DFT results

PdNbSe in P2_13 by AM05 -> mean density of states in a window of roughly ±0.4 eV centred on EF 1.019 states/eV per atom
Zr4Co5Ag3Sn4 in P-43m by r2SCAN meta-GGA -> mean density of states in a window of roughly ±0.4 eV centred on EF 0.418 states/eV per atom, DOS spin polarization near EF -36.97 %, largest atomic spin magnetic moment 1.499 Bohr magnetons